First-principles data

## elementary step CH3C(O)2CHC(CH3)O* + * → CH3C(CH)O* + CH3C(O)O* on Cu(111)
RPBE//rev-vdW-DF2 results
activation energy (E_a) relative to the adsorbed reactant state: 0.36 eV